Simulation summary

Q: What does HSE give for an O vacancy (V<sub>O</sub>) in θ-aluminum(III) oxide (charge +1, spin 1/2, on the O site with 3 Al at a mean 1.83 Å, about Cs symmetry, nucleus: Al with 3 O at 1.74 to 1.77 Å, with the most spin) (remark: this charge is never the stable one; the isotropic part lacks core polarization)?
A: The ²⁷Al isotropic hyperfine coupling constant is 448 MHz and the ²⁷Al anisotropic hyperfine constant b (A∥ = a + 2b) is 28.0 MHz.

Task: estimate the r2SCAN on HSE06 geometries result for the vacancy-vacancy pair (V<sub>Al</sub>–V<sub>N</sub>) in w-aluminium nitride (charge +3, spin 3/2, about Cs symmetry, nucleus: Al with 4 N at 1.87 to 1.89 Å, 1.89 Å from the atom with the most spin, mean of 2 alike, the lower in isotropic coupling's size of 2 such) (remark: a state with opposed spins is lower; the ground state is unsure; the isotropic part lacks core polarization).
Answer: ²⁷Al isotropic hyperfine coupling constant -9.62 MHz and ²⁷Al anisotropic hyperfine constant b (A∥ = a + 2b) 0.26 MHz

Task: estimate the PBEsol on HSE06 geometries result for Al on Si's site next to B on Si's site in diamond cubic Si in Fd-3m (charge -1, spin 1/2, about C3v symmetry, nucleus: Al with 1 B at 2.28 Å and 3 Si at 2.46 Å, part of the defect, 2.28 Å from the atom with the most spin) (remark: probably depends on the cell's size; the isotropic part lacks core polarization).
Answer: ²⁷Al isotropic hyperfine coupling constant 19.0 MHz and ²⁷Al anisotropic hyperfine constant b (A∥ = a + 2b) 9.55 MHz

Q: What does HSE give for substitutional Al on the Ti site (Al<sub>Ti</sub>) in anatase titanium(IV) oxide (charge 0, spin 1/2, about Cs symmetry, nucleus: Al with 6 O at 1.85 to 1.94 Å, part of the defect, 1.94 Å from the atom with the most spin) (remark: a lower, rearranged state exists; the isotropic part lacks core polarization)?
A: The ²⁷Al isotropic hyperfine coupling constant is -17.1 MHz and the ²⁷Al anisotropic hyperfine constant b (A∥ = a + 2b) is 1.13 MHz.